Computed values

PBEsol + non-self-consistent spin-orbit coupling on rescaled r²SCAN geometries run on niobium monoarsenide (NbAs) (I4₁md), free-standing (001) nanofilm (thickness 2.95 nm), asymmetric slab of 20 atomic layers, ordered N adlayer (8.3 atoms/nm²) on the Nb-terminated top surface, 300 K, transport along the lower-conductivity in-plane <100> direction (remark: not checked against measurements) finished: conductance per unit width in the ballistic limit (Fermi energy shifted by -0.2 eV) = 12.7 G₀/nm, conductance per unit width in the ballistic limit (Fermi energy shifted by -0.1 eV) = 10.6 G₀/nm, conductance per unit width in the ballistic limit (Fermi energy shifted by +0.1 eV) = 5.58 G₀/nm, conductance per unit width in the ballistic limit (Fermi energy shifted by +0.2 eV) = 5.15 G₀/nm
RPBE on rescaled r²SCAN geometries run on MoP (P-6m2), free-standing 3.02 nm thick (0001) film, 19 atomic layers, both faces Mo-terminated, with 5.5 O atoms/nm² adsorbed in an ordered layer on the top face, 300 K, current along [1-100] (remark: not checked against measurements) finished: ballistic conductance per unit width G/W = 21.8 G₀/nm, ballistic electrical conductance divided by cross-section area = 0.556 ×10¹⁵ S/m², (G_bal/A)/(G_bal/A)_bulk = 0.931, σ/σ_bulk (same constant τ) = 0.661, G_bal/G_bal,clean along the same crystal direction = 0.923